DFT results

A substitutional Ge impurity at the Pt site (Ge_Pt) in L11 PtCu [R3̄m, No. 166] (1 out of 16) was studied in HSE06, where its density of states within about 0.4 eV of the Fermi level equals 0.361 states/eV per atom.

A neutral Mn vacancy (V_Mn) in tetragonal HfMn₂Pt₉ intermetallic [P4/mmm, No. 123] (24-atom supercell) was studied in mBEEF, where its density of states within about 0.4 eV of the Fermi level equals 0.733 states/eV per atom, its spin polarisation near the Fermi level equals 13.78 %, its net spin moment of the cell equals 12.74 μB and its largest spin moment on one atom equals 4.187 μB.